double perovskite strontium aluminum niobate, +1.6% uniaxial strain along [110], other dimensions held / r2SCAN+D3(BJ)-ATM (remark: without LO-TO splitting) / top optical phonon: 838 cm⁻¹
hexagonal Mg3Ir2RhIn3 [P-62m, hexagonal] / SevenNet-l3i5 (machine-learned potential) (remark: without LO-TO splitting) / top optical phonon: 289 cm⁻¹
orthorhombic ordered Hg0.25Mg0.5Zn0.25Se0.25Te0.75 [Amm2, orthorhombic] / r2SCAN meta-GGA (remark: without LO-TO splitting) / top optical phonon: 282 cm⁻¹
B19 TiPt / DFT (PBEsol) (remark: without LO-TO splitting) / top optical phonon: 258 cm⁻¹
trigonal Ca2CoO3 [P-3m1, trigonal] / rigid-ion Morse (force field) (remark: without LO-TO splitting) / top optical phonon: 620 cm⁻¹
cubic Ti6IrBi [Pm-3, cubic], +1% biaxial strain in the (001) plane / HSE06 hybrid DFT (remark: without LO-TO splitting) / top optical phonon: 343 cm⁻¹
triclinic RbCdSbBr3Cl3 [P1, triclinic], +0.8% uniaxial strain along [100] / DFT (PBEsol) (remark: without LO-TO splitting) / top optical phonon: 225 cm⁻¹
monoclinic ordered PbSnS1.5Se0.5 [Cm, monoclinic] / DFT (PBEsol) (remark: without LO-TO splitting) / top optical phonon: 211 cm⁻¹